DFT results

Compound & Symmetry & Case & Functional & Remark & Result \\
\hline
RuAl & #221 & Ta_Ru center, rich conditions defined by equilibrium with the elemental solids or by vacancy formation energies falling to zero, other intermetallic or compound phases disregarded & optB86b-vdW on r²SCAN geometries & not checked against measurements & solution energy (Ru-rich, Ta from bulk Ta) 0.63 eV; solution energy (Al-rich, Ta from bulk Ta) -0.63 eV \\
TiB₂ & #191 & bound O–vacancy pair, with the vacancy on the Ti site,, O adjacent to 2 B, relative to the defect-free crystal and gas-phase O₂, pure Ti as reservoir for the removed Ti & r2SCAN meta-GGA & not checked against measurements & solution energy (without zero-point energy) 5.64 eV; solution energy (with zero-point energy) 5.69 eV \\
MoN & #62 & Ru_N center & optB86b-vdW on r²SCAN geometries & not checked against measurements; the perfect host can distort, which makes this less sure & solution energy (against bulk Ru and N2) 6.95 eV \\
CuAl₂ & #140 & bound C–vacancy pair, with the vacancy on the Al site,, C adjacent to 4 Al, including the cost of creating the vacancy, CH₄ as C source with H₂ as by-product, elemental reservoir for the removed Al & RPBE on rescaled r²SCAN geometries & not checked against measurements & solution energy (without zero-point energy) 3.63 eV; solution energy (with zero-point energy from r2SCAN) 3.09 eV \\
Ti₅Si₃ & #193 & Liᵢ center & PBEsol on r²SCAN geometries & not checked against measurements & solution energy (against bulk Li) 1.88 eV \\
TiSi₂ & #70 & Ta_Si center, rich conditions defined by equilibrium with the elemental solids or by vacancy formation energies falling to zero, other intermetallic or compound phases disregarded & PBEsol on r²SCAN geometries & not checked against measurements & solution energy (Ti-rich, Ta from bulk Ta) 0.77 eV; solution energy (Si-rich, Ta from bulk Ta) 1.78 eV \\
an extra Sb atom in amorphous SiO2 & - & charge 0, mean over cells' lowest sites & DD-PBE0 on r²SCAN geometries & not checked against measurements; a learned potential made the glass & solution energy (against a free Sb atom) 0.29 eV \\
TiAlN₂ & #141 & Sn_Al center, chemically ordered alloy & r2SCAN meta-GGA & not checked against measurements & solution energy (against bulk Sn and bulk Al) 5.62 eV \\
amorphous ZrO2 & - & one N2 molecule, at one cell's lowest site, centred 2.19 Å from the nearest atom of the undisturbed glass, closest contact N to O 2.28 Å & r²SCAN+rVV10 & not checked against measurements; a learned potential made the glass; for the intact gas, which may also react with the glass & solution energy (from the free gas, negative if bound) 1.18 eV; zero-point correction to the solution energy 0.08 eV \\
Rh atom dissolved interstitially in amorphous HfSiO₄ & - & defect charge 0, energetically preferred site of each cell, arithmetic mean over cells & HSE06 on r²SCAN geometries & not checked against measurements; a learned potential made the glass & solution energy (against a free Rh atom) -2.13 eV \\
HfN & #225 & bound O–vacancy pair, with the vacancy on the Hf site,, O adjacent to 3 Hf and 4 N, including the cost of creating the Hf vacancy, relative to gas-phase O₂ and pure hafnium & r²SCAN+rVV10 on rescaled r²SCAN geometries & not checked against measurements; a site further from the vacancy may bind it more & solution energy (without zero-point energy) 0.62 eV; solution energy (with zero-point energy from r2SCAN) 0.68 eV \\
Si atom dissolved interstitially in amorphous Ta₇₅Si₂₅ & - & relaxation started from the biggest holes in the network, averaged over sites & r2SCAN meta-GGA & not checked against measurements; a learned potential made the glass & solution energy (against bulk Si) 0.04 eV \\
CoAl & #221 & bound O–vacancy pair, with the vacancy on the Co site,, O with 1 Co and 4 Al neighbors, incl. Co vacancy formation, μ_O from H₂O with H₂ as product, μ_Co from pure Co & PBEsol on rescaled r²SCAN geometries & not checked against measurements; run without spin, though r2SCAN would give the crystal moments & solution energy (without zero-point energy) 1.72 eV; solution energy (with zero-point energy from r2SCAN) 1.50 eV \\
TiAl3 & I4/mmm & Ir on Ti's site, rich limits set by the pure elements or spontaneous vacancies, ignoring other compounds & PBEsol on r²SCAN geometries & not checked against measurements & solution energy (Ti-rich, Ir from bulk Ir) 0.22 eV; solution energy (Al-rich, Ir from bulk Ir) -1.40 eV \\
TiAl & #123 & bound S–vacancy pair, with the vacancy on the Al site,, S neighbouring 8 Ti and 4 Al, vacancy creation included, S from H₂S precursor giving off H₂, Al removed to its elemental phase & r²SCAN+rVV10 on rescaled r²SCAN geometries & not checked against measurements; run without spin, though r2SCAN would give the crystal moments & solution energy (without zero-point energy) 0.27 eV; solution energy (with zero-point energy from r2SCAN) 0.15 eV \\
TaSi2 & P6222 & interstitial F, most stable site, F next to 1 Si and 2 Ta, F taken from HF with release of H2 & r2SCAN meta-GGA & not checked against measurements & solution energy (without zero-point energy) 3.73 eV; solution energy (with zero-point energy) 3.70 eV \\